First-principles data

clean TiN(100) surface, Mo(CO)6 adsorbed on a full inhibitor layer of butanal (bound by butanal → C4H7O* + ½ H2; 5.6 per nm²), less one molecule per cell,, 1.78 nm² cell by r2SCAN+rVV10 -> closest O···H contact, O of the molecule to H of an inhibitor 2.50 angstrom, height of the precursor's Mo relative to the undisturbed layer's topmost non-H atom 1.0 angstrom, net Bader charge of the adsorbed molecule -0.03 e